{"compound": "low-density a-InGaZnO4 (ρ = 4.75 g/cm³)", "system": "In atom (with a share of the trapped electrons; neighbours O at 2.12, 2.13, 2.25, 2.28 and 2.37 Å; nearest metal In at 2.80 Å; 2.38 Å from the defect) at an O vacancy holding one H (charge -1; as H on metal; the missing O was bonded to 2 In and 1 Zn; nearest metals In at 1.4 Å, In at 2.4 Å, Zn at 2.6 Å, Ga at 3.1 Å and In at 3.7 Å)", "method": "r2SCAN", "remark": "such values missed their lab check, which had only other elements; a learned potential made the glass; metals trap two of the electrons, and in HSE06 such forms are almost never as stable as charge +1", "¹¹⁵In quadrupolar coupling constant C_Q [MHz]": 213, "ηQ": 0.59}